Relaxed structures from a DFT study of these cases:
- diethylzinc adsorbed on a full inhibitor layer of butanethiol (bound by BuSH → C4H9S* + ½ H2; 5.6 per nm²) on bare TiN(100)
- the reaction [C4H9S]* + ZnEt2 → Et* + [C4H9S]ZnEt (ZnEt2 = diethylzinc) at a full inhibitor layer of butanethiol (bound by BuSH → C4H9S* + ½ H2; 5.6 per nm²) on bare TiN(100)
- diethylzinc adsorbed on a full inhibitor layer of butanethiol (bound by BuSH → C4H9S* + ½ H2; 5.6 per nm²), less one molecule per cell, on bare TiN(100)
- the reaction [C4H9S]* + ZnEt2 → Et* + [C4H9S]ZnEt (ZnEt2 = diethylzinc) at a full inhibitor layer of butanethiol (bound by BuSH → C4H9S* + ½ H2; 5.6 per nm²), less one molecule per cell, on bare TiN(100)
- the reaction ZnEt2 → ZnEt* + Et* (ZnEt2 = diethylzinc) at a full inhibitor layer of butanethiol (bound by BuSH → C4H9S* + ½ H2; 5.6 per nm²), less one molecule per cell, on bare TiN(100)

They can include metastable forms and reference structures, such as a clean host or a free molecule. Learned potentials proposed many of the starting structures, and made any amorphous part.

A slab (C40H91N80S9Ti80Zn), relaxed in r2SCAN+rVV10 with the first 80 atoms held:
301
Lattice="13.3585 0 0 0 13.3585 0 0 0 30" pbc="T T F"
N 0 0 6
N 6.679 0 6
Ti 4.676 0.668 6
Ti 11.355 0.668 6
N 2.672 1.336 6
N 9.351 1.336 6
Ti 0.668 2.004 6
Ti 7.347 2.004 6
N 5.343 2.672 6
N 12.023 2.672 6
Ti 3.34 3.34 6
Ti 10.019 3.34 6
N 1.336 4.008 6
N 8.015 4.008 6
Ti 6.011 4.676 6
Ti 12.691 4.676 6
N 4.008 5.343 6
N 10.687 5.343 6
Ti 2.004 6.011 6
Ti 8.683 6.011 6
N 0 6.679 6
N 6.679 6.679 6
Ti 4.676 7.347 6
Ti 11.355 7.347 6
N 2.672 8.015 6
N 9.351 8.015 6
Ti 0.668 8.683 6
Ti 7.347 8.683 6
N 5.343 9.351 6
N 12.023 9.351 6
Ti 3.34 10.019 6
Ti 10.019 10.019 6
N 1.336 10.687 6
N 8.015 10.687 6
Ti 6.011 11.355 6
Ti 12.691 11.355 6
N 4.008 12.023 6
N 10.687 12.023 6
Ti 2.004 12.691 6
Ti 8.683 12.691 6
Ti 0 0 8.112
Ti 6.679 0 8.112
N 4.676 0.668 8.112
N 11.355 0.668 8.112
Ti 2.672 1.336 8.112
Ti 9.351 1.336 8.112
N 0.668 2.004 8.112
N 7.347 2.004 8.112
Ti 5.343 2.672 8.112
Ti 12.023 2.672 8.112
N 3.34 3.34 8.112
N 10.019 3.34 8.112
Ti 1.336 4.008 8.112
Ti 8.015 4.008 8.112
N 6.011 4.676 8.112
N 12.691 4.676 8.112
Ti 4.008 5.343 8.112
Ti 10.687 5.343 8.112
N 2.004 6.011 8.112
N 8.683 6.011 8.112
Ti 0 6.679 8.112
Ti 6.679 6.679 8.112
N 4.676 7.347 8.112
N 11.355 7.347 8.112
Ti 2.672 8.015 8.112
Ti 9.351 8.015 8.112
N 0.668 8.683 8.112
N 7.347 8.683 8.112
Ti 5.343 9.351 8.112
Ti 12.023 9.351 8.112
N 3.34 10.019 8.112
N 10.019 10.019 8.112
Ti 1.336 10.687 8.112
Ti 8.015 10.687 8.112
N 6.011 11.355 8.112
N 12.691 11.355 8.112
Ti 4.008 12.023 8.112
Ti 10.687 12.023 8.112
N 2.004 12.691 8.112
N 8.683 12.691 8.112
Ti 4.695 0.656 10.212
Ti 11.373 0.672 10.221
N 2.677 1.336 10.233
Ti 0.653 1.998 10.209
Ti 7.363 2.023 10.243
Ti 10.023 3.322 10.248
Ti 5.997 4.661 10.244
Ti 12.7 4.685 10.222
N 10.681 5.347 10.241
Ti 1.981 6.004 10.24
Ti 8.665 6.024 10.213
Ti 4.681 7.335 10.24
Ti 11.338 7.373 10.222
Ti 0.677 8.69 10.224
Ti 7.33 8.678 10.236
Ti 3.332 10.001 10.231
Ti 10.024 10.034 10.224
Ti 12.676 11.345 10.231
Ti 6.028 11.357 10.223
Ti 2.017 12.666 10.202
Ti 8.676 12.7 10.245
N 6.686 0.011 10.267
N 9.361 1.333 10.28
N 5.342 2.667 10.272
N 12.025 2.68 10.263
Ti 3.338 3.361 10.255
N 1.329 4.002 10.273
N 8.016 4.015 10.277
N 3.993 5.345 10.281
N 6.671 6.669 10.272
N 13.344 6.692 10.266
N 2.672 7.999 10.272
N 9.338 8.031 10.263
N 5.336 9.351 10.269
N 12.023 9.352 10.265
N 1.331 10.685 10.264
N 8.02 10.684 10.269
N 4.019 12.005 10.256
N 10.683 12.036 10.27
N 0.011 13.343 10.261
N 4.623 0.62 12.244
Ti 2.692 1.333 12.212
N 0.712 1.935 12.242
Ti 10.679 5.347 12.223
N 8.725 6.054 12.247
N 2.079 12.698 12.222
N 11.444 0.696 12.253
N 7.42 2.039 12.298
N 5.939 4.64 12.305
N 12.652 4.743 12.286
N 1.907 5.981 12.296
N 11.279 7.341 12.283
N 4.724 7.371 12.278
N 0.718 8.71 12.261
N 7.276 8.652 12.293
N 3.274 9.98 12.292
N 10.075 10.059 12.26
N 12.631 11.331 12.298
N 6.074 11.386 12.255
N 8.622 12.668 12.299
Ti 6.668 0.039 12.367
Ti 9.389 1.336 12.391
Ti 5.346 2.664 12.381
Ti 12.062 2.667 12.375
N 3.324 3.327 12.444
N 10.037 3.348 12.427
Ti 1.277 3.998 12.367
Ti 8.022 4.025 12.393
Ti 3.97 5.335 12.399
Ti 6.69 6.646 12.376
Ti 13.325 6.726 12.365
Ti 2.685 7.982 12.37
Ti 9.329 8.056 12.37
Ti 12.03 9.342 12.378
Ti 5.336 9.367 12.377
Ti 1.331 10.708 12.368
Ti 8.026 10.678 12.373
Ti 4.032 11.979 12.353
Ti 10.684 12.059 12.38
Ti 0.036 13.32 12.366
S 10.275 0.119 14.513
S 6.055 1.463 14.524
S 13.329 3.017 14.535
S 7.642 5.405 14.545
S 3.576 6.697 14.536
S 8.917 9.464 14.515
S 4.931 10.783 14.508
S 0.978 12.189 14.49
S 12.925 8.204 14.55
H 3.895 0.412 14.712
H 12.023 5.001 14.856
H 1.362 5.945 15.134
H 2.756 9.938 15.139
H 8.088 12.617 15.065
H 5.471 4.589 15.195
H 6.745 8.627 15.17
H 12.148 11.509 15.249
H 10.731 7.48 15.279
C 4.581 0.901 15.419
H 3.547 2.794 15.461
H 10.504 3.107 15.514
C 12.367 4.198 15.521
C 8.996 12.849 15.634
C 6.42 4.734 15.72
C 2.312 6.031 15.672
C 7.694 8.799 15.689
C 3.704 10.1 15.664
C 13.117 11.67 15.733
C 11.692 7.653 15.775
H 6.774 3.747 16.027
H 2.624 5.024 15.966
H 8.067 7.823 16.01
H 4.072 9.118 15.971
H 9.362 11.904 16.044
H 4.9 0.118 16.111
H 0.093 10.707 16.125
H 1.963 1.025 16.188
C 3.865 2.014 16.167
C 11.195 3.546 16.243
H 13.046 4.653 16.247
H 12.042 6.699 16.169
H 8.318 1.415 16.276
H 12.691 0.309 16.395
H 10.006 5.32 16.514
H 1.805 7.916 16.545
H 11.113 9.581 16.536
H 7.066 10.672 16.524
H 3.033 11.941 16.532
H 5.835 6.609 16.586
C 8.69 0.493 16.734
H 11.571 2.712 16.847
C 13.015 12.716 16.833
C 2.654 1.466 16.913
H 4.559 2.489 16.868
C 6.234 5.646 16.922
C 2.171 6.943 16.885
C 11.54 8.648 16.918
C 7.505 9.733 16.875
C 3.508 11.013 16.865
H 1.523 3.302 17.096
C 10.463 4.543 17.135
H 6.793 12.943 17.149
H 9.612 0.754 17.267
H 3.165 7.114 17.315
H 12.534 8.892 17.313
H 8.485 9.982 17.298
H 4.486 11.285 17.279
H 0.654 12.888 17.253
H 8.613 3.444 17.389
H 7.21 5.847 17.38
H 4.317 4.867 17.511
H 0.246 6.24 17.549
H 5.643 8.891 17.546
H 1.689 10.086 17.534
H 11.069 12.137 17.546
H 2.982 0.647 17.565
C 1.92 2.51 17.736
H 9.682 7.847 17.659
C 7.657 13.312 17.714
H 11.195 5.043 17.778
C 9.397 3.892 18.002
C 5.299 5.041 17.966
C 1.246 6.396 17.967
C 6.629 9.125 17.964
C 2.665 10.36 17.952
C 12.07 12.31 17.956
C 10.674 8.103 18.05
H 6.728 1.841 18.221
H 8.071 12.441 18.233
H 1.07 2.065 18.264
H 5.678 4.055 18.262
H 1.601 5.41 18.288
H 7.057 8.167 18.278
H 3.136 9.419 18.258
H 11.106 7.165 18.415
H 12.397 11.354 18.379
H 2.583 2.977 18.474
H 9.826 3.099 18.62
C 7.198 0.992 18.726
H 11.689 0.971 18.652
H 8.927 4.618 18.671
H 13.011 3.905 18.934
H 4.765 6.905 18.947
H 0.789 8.311 18.88
H 10.129 10.036 18.882
H 6.038 10.995 18.903
H 1.983 12.192 18.893
C 12.004 0.005 19.056
C 5.144 5.913 19.206
C 1.142 7.32 19.174
C 10.542 9.079 19.212
C 6.472 10.031 19.179
C 2.472 11.253 19.168
H 8.04 1.38 19.305
H 6.472 0.577 19.427
H 12.988 0.145 19.516
H 3.908 1.029 19.575
H 7.442 10.231 19.643
H 3.432 11.508 19.624
H 6.105 6.052 19.709
H 2.116 7.448 19.656
H 11.518 9.283 19.661
H 11.304 13.084 19.846
H 4.451 5.467 19.923
H 0.449 6.925 19.919
H 5.827 9.577 19.934
H 1.857 10.769 19.93
C 12.66 4.059 19.958
H 12.109 5.007 19.969
H 9.891 8.684 19.994
H 11.934 3.268 20.166
C 3.978 0.937 20.662
H 1.147 4.874 20.743
H 4.573 0.04 20.868
H 4.561 1.792 21.015
C 0.454 4.054 20.964
H 2.054 13.348 20.964
Zn 1.5 2.437 21.072
C 2.597 0.87 21.322
H 0.069 4.263 21.97
H 2.71 0.722 22.403

A slab (C40H91N80S9Ti80Zn), relaxed in r2SCAN+rVV10 with the first 80 atoms held:
301
Lattice="13.3585 0 0 0 13.3585 0 0 0 30" pbc="T T F"
N 0 0 6
N 6.679 0 6
Ti 4.676 0.668 6
Ti 11.355 0.668 6
N 2.672 1.336 6
N 9.351 1.336 6
Ti 0.668 2.004 6
Ti 7.347 2.004 6
N 5.343 2.672 6
N 12.023 2.672 6
Ti 3.34 3.34 6
Ti 10.019 3.34 6
N 1.336 4.008 6
N 8.015 4.008 6
Ti 6.011 4.676 6
Ti 12.691 4.676 6
N 4.008 5.343 6
N 10.687 5.343 6
Ti 2.004 6.011 6
Ti 8.683 6.011 6
N 0 6.679 6
N 6.679 6.679 6
Ti 4.676 7.347 6
Ti 11.355 7.347 6
N 2.672 8.015 6
N 9.351 8.015 6
Ti 0.668 8.683 6
Ti 7.347 8.683 6
N 5.343 9.351 6
N 12.023 9.351 6
Ti 3.34 10.019 6
Ti 10.019 10.019 6
N 1.336 10.687 6
N 8.015 10.687 6
Ti 6.011 11.355 6
Ti 12.691 11.355 6
N 4.008 12.023 6
N 10.687 12.023 6
Ti 2.004 12.691 6
Ti 8.683 12.691 6
Ti 0 0 8.112
Ti 6.679 0 8.112
N 4.676 0.668 8.112
N 11.355 0.668 8.112
Ti 2.672 1.336 8.112
Ti 9.351 1.336 8.112
N 0.668 2.004 8.112
N 7.347 2.004 8.112
Ti 5.343 2.672 8.112
Ti 12.023 2.672 8.112
N 3.34 3.34 8.112
N 10.019 3.34 8.112
Ti 1.336 4.008 8.112
Ti 8.015 4.008 8.112
N 6.011 4.676 8.112
N 12.691 4.676 8.112
Ti 4.008 5.343 8.112
Ti 10.687 5.343 8.112
N 2.004 6.011 8.112
N 8.683 6.011 8.112
Ti 0 6.679 8.112
Ti 6.679 6.679 8.112
N 4.676 7.347 8.112
N 11.355 7.347 8.112
Ti 2.672 8.015 8.112
Ti 9.351 8.015 8.112
N 0.668 8.683 8.112
N 7.347 8.683 8.112
Ti 5.343 9.351 8.112
Ti 12.023 9.351 8.112
N 3.34 10.019 8.112
N 10.019 10.019 8.112
Ti 1.336 10.687 8.112
Ti 8.015 10.687 8.112
N 6.011 11.355 8.112
N 12.691 11.355 8.112
Ti 4.008 12.023 8.112
Ti 10.687 12.023 8.112
N 2.004 12.691 8.112
N 8.683 12.691 8.112
Ti 4.689 0.656 10.214
Ti 11.375 0.676 10.231
N 2.667 1.336 10.238
Ti 0.631 2.005 10.24
Ti 7.362 2.019 10.234
Ti 3.348 3.346 10.237
N 1.339 4.004 10.245
Ti 6.002 4.66 10.237
Ti 12.7 4.669 10.23
N 10.686 5.339 10.239
Ti 1.985 6.022 10.221
Ti 8.671 6.019 10.207
Ti 4.68 7.349 10.221
Ti 11.345 7.362 10.217
Ti 0.684 8.694 10.231
Ti 7.326 8.676 10.231
Ti 3.327 10.006 10.228
Ti 10.025 10.029 10.218
Ti 6.022 11.357 10.219
Ti 12.677 11.352 10.237
Ti 2.011 12.674 10.213
Ti 8.675 12.695 10.244
N 6.683 0.01 10.267
N 9.36 1.327 10.281
N 5.346 2.664 10.269
N 12.023 2.677 10.265
Ti 10.037 3.312 10.253
N 8.021 4.011 10.274
N 3.999 5.347 10.27
N 6.674 6.667 10.264
N 13.348 6.687 10.263
N 2.673 8.009 10.264
N 9.338 8.027 10.255
N 12.027 9.348 10.266
N 5.334 9.356 10.272
N 1.328 10.692 10.268
N 8.017 10.68 10.267
N 4.013 12.008 10.261
N 10.682 12.033 10.269
N 0.008 13.35 10.277
Ti 2.676 1.334 12.218
Ti 10.686 5.347 12.222
N 8.73 6.049 12.237
N 11.267 7.326 12.244
N 6.068 11.381 12.246
N 2.067 12.71 12.248
N 4.622 0.626 12.251
N 11.422 0.684 12.251
N 7.415 2.035 12.291
Ti 1.336 4.005 12.273
N 5.944 4.637 12.294
N 12.69 4.71 12.338
Ti 3.982 5.356 12.322
N 1.949 5.995 12.299
N 4.725 7.351 12.252
N 7.27 8.646 12.287
N 0.722 8.716 12.28
N 3.277 9.992 12.287
N 10.072 10.049 12.254
N 12.625 11.324 12.297
N 8.605 12.658 12.288
Ti 6.665 0.042 12.374
Ti 9.378 1.312 12.382
N 0.685 1.993 12.385
Ti 5.346 2.661 12.375
N 3.346 3.333 12.373
N 10.019 3.344 12.402
Ti 8.016 4.023 12.383
Ti 6.692 6.643 12.369
Ti -0.001 6.697 12.363
Ti 2.688 8.004 12.409
Ti 9.322 8.046 12.361
Ti 12.026 9.318 12.36
Ti 5.328 9.362 12.384
Ti 1.328 10.725 12.384
Ti 8.02 10.67 12.366
Ti 4.034 11.99 12.365
Ti 10.677 12.034 12.39
Ti 0.018 13.335 12.386
Ti 12.044 2.682 12.501
H 1.107 4.006 14.496
S 7.628 5.428 14.507
S 12.831 7.958 14.474
S 8.919 9.413 14.504
S 4.949 10.838 14.508
S 0.897 12.118 14.548
S 10.233 13.356 14.506
S 6.086 1.454 14.551
S 3.59 7.179 14.598
H 3.853 0.602 14.668
H 2.413 2.838 14.829
S 12.147 2.751 14.921
H 2.774 4.567 14.863
H 10.674 6.95 14.935
H 12.105 11.145 15.038
C 2.012 3.816 15.11
H 6.721 8.621 15.136
H 8.025 12.573 15.142
H 10.326 4.317 15.196
H 5.458 4.633 15.215
H 2.774 10.097 15.23
H 9.77 2.647 15.281
C 4.643 0.764 15.417
C 11.61 7.076 15.496
C 10.558 3.331 15.611
H 1.541 6.443 15.624
C 13.023 11.305 15.616
C 8.991 12.687 15.648
C 6.432 4.753 15.702
H 12.021 6.081 15.705
C 7.676 8.751 15.658
C 3.735 10.257 15.731
H 0.07 10.315 15.843
H 4.938 13.13 15.752
C 2.309 7.169 15.895
H 8.02 7.759 15.95
H 1.825 8.147 15.861
H 9.33 11.689 15.93
H 6.786 3.755 15.97
H 4.095 9.285 16.071
H 4.093 2.642 16.341
H 10.943 8.826 16.517
H 8.408 1.174 16.574
C 4.104 1.576 16.587
C 1.564 3.862 16.556
H 7.077 10.607 16.555
H 3.114 12.141 16.565
H 3.052 1.288 16.731
H 1.055 4.81 16.75
H 5.728 6.523 16.699
H 12.205 12.995 16.669
C 11.365 7.852 16.78
C 8.871 0.228 16.871
C 6.325 5.637 16.935
C 7.517 9.656 16.87
C 3.578 11.21 16.904
C 12.715 12.054 16.903
C 10.605 3.394 17.126
H 9.876 0.466 17.238
Zn 0.326 2.499 17.176
H 2.438 3.846 17.217
H 7.32 6 17.211
H 8.972 4.775 17.289
H 3.254 5.897 17.347
C 2.827 6.901 17.295
H 9.484 6.942 17.277
H 12.329 8.045 17.263
H 8.51 9.888 17.274
H 10.946 10.896 17.285
H 4.57 11.467 17.297
H 11.399 4.089 17.439
H 0.29 12.319 17.409
H 10.884 2.416 17.522
H 8.509 3.099 17.457
H 3.639 7.598 17.534
H 5.68 8.78 17.567
H 1.752 10.339 17.631
H 7.051 12.742 17.635
C 9.279 3.827 17.736
H 5.854 1.789 17.812
C 10.448 7.136 17.759
C 11.864 11.174 17.818
C 4.854 1.35 17.892
H 4.728 4.549 17.869
H 5.005 0.274 18.031
H 10.874 6.156 17.998
C 6.671 9.024 17.969
H 12.402 10.235 17.989
C 2.738 10.613 18.026
C 8.066 12.946 17.993
C 5.736 4.892 18.123
H 0.878 6.388 18.051
H 8.503 11.973 18.236
H 6.325 3.985 18.3
C 1.711 7.044 18.328
H 1.317 8.066 18.29
H 7.12 8.07 18.26
H 3.201 9.682 18.373
H 12.087 1.054 18.611
C 13.06 1.527 18.745
H 9.798 8.906 18.834
H 2.121 12.512 18.868
H 0.4 0.714 18.971
H 7.611 1.434 19.05
H 3.922 2.972 19.007
C 10.236 7.927 19.044
H 6.056 10.863 18.952
H 10.882 12.675 19.046
C 4.116 1.903 19.104
H 3.149 1.406 19.224
H 5.123 6.647 19.241
C 6.521 9.906 19.2
C 2.579 11.574 19.195
C 11.501 11.784 19.164
C 8.017 0.441 19.252
C 9.344 3.949 19.251
C 5.702 5.733 19.39
H 10.053 4.723 19.556
H 11.185 8.097 19.559
H 7.495 10.123 19.648
H 3.55 11.82 19.634
H 9.018 0.576 19.669
H 9.671 3.011 19.705
H 12.318 3.328 19.748
H 8.371 4.204 19.677
H 6.713 6.03 19.684
C 2.163 6.716 19.744
H 9.57 7.402 19.732
H 12.392 12.079 19.721
H 2.553 5.696 19.802
H 10.941 11.07 19.773
C 13.019 2.507 19.925
H 4.687 1.75 20.022
H 5.906 9.422 19.962
H 1.952 11.153 19.983
H 7.396 13.337 20.023
H 0.64 2.96 20.108
H 2.957 7.392 20.072
H 5.258 5.187 20.224
H 1.34 6.801 20.455
H 12.71 2.025 20.861

A slab (C40H91N80S9Ti80Zn), relaxed in r2SCAN+rVV10 with the first 80 atoms held:
301
Lattice="13.3585 0 0 0 13.3585 0 0 0 30" pbc="T T F"
N 0 0 6
N 6.679 0 6
Ti 4.676 0.668 6
Ti 11.355 0.668 6
N 2.672 1.336 6
N 9.351 1.336 6
Ti 0.668 2.004 6
Ti 7.347 2.004 6
N 5.343 2.672 6
N 12.023 2.672 6
Ti 3.34 3.34 6
Ti 10.019 3.34 6
N 1.336 4.008 6
N 8.015 4.008 6
Ti 6.011 4.676 6
Ti 12.691 4.676 6
N 4.008 5.343 6
N 10.687 5.343 6
Ti 2.004 6.011 6
Ti 8.683 6.011 6
N 0 6.679 6
N 6.679 6.679 6
Ti 4.676 7.347 6
Ti 11.355 7.347 6
N 2.672 8.015 6
N 9.351 8.015 6
Ti 0.668 8.683 6
Ti 7.347 8.683 6
N 5.343 9.351 6
N 12.023 9.351 6
Ti 3.34 10.019 6
Ti 10.019 10.019 6
N 1.336 10.687 6
N 8.015 10.687 6
Ti 6.011 11.355 6
Ti 12.691 11.355 6
N 4.008 12.023 6
N 10.687 12.023 6
Ti 2.004 12.691 6
Ti 8.683 12.691 6
Ti 0 0 8.112
Ti 6.679 0 8.112
N 4.676 0.668 8.112
N 11.355 0.668 8.112
Ti 2.672 1.336 8.112
Ti 9.351 1.336 8.112
N 0.668 2.004 8.112
N 7.347 2.004 8.112
Ti 5.343 2.672 8.112
Ti 12.023 2.672 8.112
N 3.34 3.34 8.112
N 10.019 3.34 8.112
Ti 1.336 4.008 8.112
Ti 8.015 4.008 8.112
N 6.011 4.676 8.112
N 12.691 4.676 8.112
Ti 4.008 5.343 8.112
Ti 10.687 5.343 8.112
N 2.004 6.011 8.112
N 8.683 6.011 8.112
Ti 0 6.679 8.112
Ti 6.679 6.679 8.112
N 4.676 7.347 8.112
N 11.355 7.347 8.112
Ti 2.672 8.015 8.112
Ti 9.351 8.015 8.112
N 0.668 8.683 8.112
N 7.347 8.683 8.112
Ti 5.343 9.351 8.112
Ti 12.023 9.351 8.112
N 3.34 10.019 8.112
N 10.019 10.019 8.112
Ti 1.336 10.687 8.112
Ti 8.015 10.687 8.112
N 6.011 11.355 8.112
N 12.691 11.355 8.112
Ti 4.008 12.023 8.112
Ti 10.687 12.023 8.112
N 2.004 12.691 8.112
N 8.683 12.691 8.112
Ti 4.69 0.649 10.227
Ti 11.378 0.681 10.237
N 2.678 1.336 10.243
Ti 0.661 2.024 10.247
Ti 7.383 2.016 10.23
Ti 10.03 3.331 10.246
Ti 3.348 3.361 10.228
Ti 6.023 4.65 10.23
Ti 12.71 4.668 10.243
Ti 1.978 5.981 10.229
Ti 8.664 6.01 10.225
N 13.35 6.68 10.249
Ti 4.666 7.345 10.21
Ti 11.347 7.326 10.244
N 2.657 8.01 10.242
Ti 0.655 8.69 10.223
Ti 7.327 8.673 10.229
N 12.011 9.35 10.233
Ti 3.319 10.035 10.213
Ti 10.006 10.031 10.212
Ti 6.025 11.354 10.222
Ti 12.679 11.372 10.217
Ti 2.003 12.68 10.22
Ti 8.67 12.689 10.233
N 0.01 0.006 10.276
N 6.683 0.007 10.262
N 9.368 1.326 10.278
N 5.355 2.655 10.271
N 12.03 2.678 10.28
N 1.347 3.998 10.253
N 8.027 4.007 10.261
N 4.012 5.345 10.265
N 10.684 5.337 10.267
N 6.664 6.67 10.273
N 9.339 8.017 10.262
N 5.326 9.357 10.253
N 1.317 10.691 10.259
N 8.011 10.677 10.267
N 4.012 12.015 10.264
N 10.678 12.036 10.26
Ti 2.687 1.328 12.237
N 4.639 7.406 12.241
Ti 2.632 8.029 12.231
Ti 12.01 9.346 12.221
N 10.056 10.053 12.249
N 4.628 0.623 12.282
N 11.423 0.691 12.28
N 7.423 2.029 12.271
Ti 5.383 2.641 12.347
N 3.405 3.328 12.306
N 10.028 3.317 12.31
N 6.037 4.617 12.286
Ti 10.659 5.345 12.292
N 2.015 6.011 12.34
N 8.665 6.055 12.29
Ti 6.622 6.651 12.345
N 11.326 7.349 12.348
N 0.648 8.712 12.336
N 7.252 8.653 12.281
N 3.247 10.001 12.258
N 12.619 11.339 12.272
N 6.06 11.38 12.271
N 2.056 12.707 12.27
N 8.618 12.655 12.285
Ti 6.675 0.009 12.383
Ti 9.389 1.307 12.373
N 0.686 1.993 12.372
Ti 12.057 2.703 12.429
N 12.702 4.685 12.351
Ti 4.019 5.353 12.393
Ti 13.352 6.663 12.373
Ti 9.317 8.028 12.365
Ti 5.328 9.364 12.362
Ti 1.307 10.724 12.381
Ti 8.026 10.651 12.364
Ti 4.022 11.975 12.356
Ti 10.673 12.046 12.376
Ti 0.013 13.328 12.376
Ti 1.398 4.005 12.464
Ti 8.043 4.02 12.478
S 6.343 1.282 14.548
C 1.838 3.733 14.546
S 8.946 9.297 14.511
S 4.91 10.575 14.516
S 10.279 13.312 14.539
H 2.134 1.586 14.641
S 4.783 6.211 14.565
S 0.893 12.021 14.575
H 3.646 2.547 14.741
S 8.437 4.853 14.718
H 11.984 8.726 14.65
H 0.773 3.61 14.79
H 11.126 7.207 14.846
S 0.171 6.939 14.85
C 2.591 2.516 15.029
S 11.815 3.506 14.973
H 2.232 4.671 14.953
H 2.731 9.648 14.986
H 6.786 8.411 15.13
H 12.109 11.023 15.107
C 11.962 7.792 15.231
H 8.133 12.422 15.211
H 4.242 0.339 15.329
H 5.646 4.178 15.531
C 3.672 9.728 15.546
C 7.748 8.519 15.641
C 5.248 0.457 15.749
H 4.036 8.711 15.726
C 13.044 11.173 15.661
C 9.107 12.539 15.702
H 9.079 2.804 15.784
C 4.947 4.95 15.866
H 8.114 7.512 15.865
H 0.117 10.19 15.872
H 9.488 11.535 15.903
H 5.641 12.807 15.896
H 3.969 4.485 16.004
H 2.575 2.375 16.119
C 8.445 3.643 16.082
Zn 13.293 4.985 16.071
H 11.104 1.576 16.194
H 7.434 3.251 16.209
H 0.091 1.093 16.425
C 11.744 2.421 16.444
H 7.205 10.342 16.614
H 2.986 11.443 16.637
C 11.742 8.138 16.686
H 11.098 9.021 16.696
H 12.184 12.819 16.724
H 8.492 0.932 16.784
H 4.769 2.2 16.919
H 0.476 2.738 16.857
C 7.604 9.363 16.896
C 3.451 10.475 16.852
C 13.086 1.958 16.987
H 6.415 5.978 17.032
H 10.118 6.796 17.007
C 12.779 11.934 16.959
C 8.973 13.332 16.995
C 5.21 1.211 17.069
H 11.237 3.017 17.205
H 9.982 4.625 17.198
C 5.396 5.603 17.16
H 12.688 8.425 17.151
H 2.209 6.581 17.312
H 8.6 9.54 17.323
H 4.424 10.688 17.31
H 9.971 0.199 17.388
H 6.237 1.381 17.413
C 8.957 4.282 17.364
H 4.764 6.478 17.351
H 1.647 9.417 17.361
H 0.376 12.29 17.358
H 11.662 6.152 17.543
C 11.053 7.065 17.508
H 5.723 8.537 17.521
H 8.372 5.182 17.59
H 11.109 10.755 17.629
H 7.189 12.345 17.68
H 3.413 0.277 17.782
H 1.555 4.175 17.831
C 0.82 4.989 17.845
C 2.598 9.685 17.836
C 6.71 8.73 17.954
C 12.073 11.094 18.021
C 4.433 0.455 18.141
C 1.541 6.304 18.133
H 3.094 8.734 18.06
C 8.191 12.571 18.06
H 5.907 3.769 18.164
H 7.117 7.751 18.23
H 12.664 10.193 18.205
H 8.674 11.603 18.228
H 9.419 2.399 18.295
H 0.84 7.135 18.252
H 4.88 12.823 18.279
C 5.314 4.668 18.358
C 12.972 1.663 18.477
H 4.276 4.332 18.47
H 12.224 0.885 18.644
C 8.919 3.336 18.558
H 1.345 0.366 18.669
H 0.122 4.745 18.653
H 7.88 3.071 18.779
C 10.772 7.539 18.927
H 10.158 8.445 18.918
H 1.827 11.391 18.934
H 1.671 2.068 18.982
H 12.587 2.562 18.971
H 2.146 6.26 19.048
H 6.134 10.563 18.968
C 0.935 1.273 19.117
C 2.343 10.448 19.128
C 6.568 9.588 19.204
H 7.557 0.903 19.266
H 11.136 12.622 19.254
H 3.945 2.177 19.369
C 11.839 11.793 19.352
C 8.08 13.312 19.384
C 4.394 1.188 19.475
H 10.242 6.782 19.507
H 11.701 7.775 19.454
H 10.618 4.191 19.597
C 5.784 5.326 19.647
H 6.827 5.644 19.566
H 3.284 10.688 19.631
H 7.54 9.767 19.672
H 9.067 0.175 19.799
C 9.576 3.924 19.798
H 1.73 9.869 19.823
H 12.769 12.187 19.768
H 5.401 1.326 19.876
H 5.186 6.213 19.873
H 5.926 9.107 19.944
H 9.061 4.829 20.128
H 11.417 11.094 20.078
H 7.534 12.718 20.121
H 3.812 0.636 20.215
H 0.83 1.097 20.19
H 5.709 4.644 20.497
H 9.568 3.215 20.628
